Calculated properties

optPBE-vdW gives the (11-20) surface of rhombohedral Co3PtPd (space group R3m, no. 160) (thickness t = 5.3 Å) a DOS near EF (about ±0.2 eV) of 1.151 states/eV per atom, a spin polarisation of the electronic states near the Fermi level of -78.44 % and a largest local spin magnetic moment μ_spin of 1.989 μ_B.

GGA-PBEsol gives the (110) surface of cubic Ru (space group Fm-3m, no. 225) (thickness t = 4.0 Å) a DOS near EF (about ±0.2 eV) of 1.528 states/eV per atom.

TASK gives rhombohedral V4Pt (space group R-3m, no. 166) a DOS near EF (about ±0.2 eV) of 0.869 states/eV per atom.

HSE predicts that a slab model of the (10-10) surface of Y3PTe2 (around 11 Å in thickness, indices relative to the ordered structure's axes, outermost Te exchanged for S) has a DOS near EF (about ±0.2 eV) of 0.444 states/eV per atom.

HSE predicts that the (11-20) surface of hexagonal TaFeGe (space group P6_3mc, no. 186) (thickness t = 6.1 Å) has a DOS near EF (about ±0.2 eV) of 0.395 states/eV per atom, a spin polarisation of the electronic states near the Fermi level of -28.60 % and a largest local spin magnetic moment μ_spin of 3.097 μ_B.

r²SCAN gives the (010) surface of monoclinic La6Co2N (space group C2/m, no. 12) (thickness t = 7.7 Å) a DOS near EF (about ±0.2 eV) of 1.122 states/eV per atom.

TM predicts that the (110) surface of Mg4RhNi (space group P4/mmm) (6.6 Å film) (remark: doubtful) has a DOS near EF (about ±0.2 eV) of 0.625 states/eV per atom.

HSE predicts that Hf2TlC (space group P63/mmc) has a DOS near EF (about ±0.2 eV) of 0.209 states/eV per atom.

HSE gives the (10-10) surface of trigonal Ti3Pd4In2 (space group P-3m1, no. 164) (thickness t = 15.4 Å) a DOS near EF (about ±0.2 eV) of 0.451 states/eV per atom, a spin polarisation of the electronic states near the Fermi level of 6.58 % and a largest local spin magnetic moment μ_spin of 1.148 μ_B.

HSEsol gives tetragonal TiAgZnIn (space group P4mm, no. 99) a DOS near EF (about ±0.2 eV) of 0.407 states/eV per atom and an average Fermi velocity of 5.106 10⁵ m/s.

GGA-PBEsol predicts that the (10-11) surface of rhombohedral La2Pd6Al (space group R-3m, no. 166) (thickness t = 9.6 Å) has a DOS near EF (about ±0.2 eV) of 0.365 states/eV per atom.

GGA-PBEsol gives hexagonal Sc2TiZn6 (space group P6/mmm, no. 191) a DOS near EF (about ±0.2 eV) of 0.735 states/eV per atom, a spin polarisation of the electronic states near the Fermi level of -9.01 %, a modulus of rigidity (Hill average) of 65.42 GPa, a VRH Young's modulus of 160.0 GPa, a c11 of 214.3 GPa and a c12 of 52.86 GPa.